{"formula": "SiH3(NMe2) adsorbed on bare cubic TaN(100), distorted", "case": "adsorbed as the whole molecule, 0.65 per square nanometre", "xc": "r2SCAN+rVV10", "remark": "the thin slab distorts; the surface is metastable, as it has a lower form", "shortest N(adsorbate)-Ta(surface) bond length [Å]": 2.41, "shortest H(adsorbate)-Ta(surface) bond length [Å]": 1.98, "shortest Si(adsorbate)-N(surface) bond length [Å]": 1.74, "largest change in Si-H bond length on adsorption [Å]": 0.205, "largest change in Si-N bond length on adsorption [Å]": 0.091, "largest change in C-N bond length on adsorption [Å]": 0.032}
{"formula": "adsorbed NO on bare Ta(110)", "case": "adsorbed as the whole molecule, 0.81 per square nanometre", "xc": "rev-vdW-DF2", "remark": "at best metastable, as a reacted form is lower in r2SCAN+rVV10", "shortest N(adsorbate)-Ta(surface) bond length [Å]": 2.03}